Computed values

Crystal	Space group	Case	Functional	Result
Heusler Co2MnGa	Fm-3m	(110) surface, 8.0 Å film	r²SCAN	net magnetization 1.35 μB/atom
Si5C3	#215	-	PBE	enthalpy of mixing ΔH_mix with respect to pure Fd-3m carbon and Fd-3m silicon 156.9 meV atom⁻¹
rutile SnO2	-	neutral oxygen vacancy (VO), 24-atom cell, Sn-rich	PBE	E_form 1.40 eV
Ti2ZrCN2	#156	-	LDA	near-Fermi-level density of states (DOS, window half-width ≈ 0.4 eV) 0.363 states/eV per atom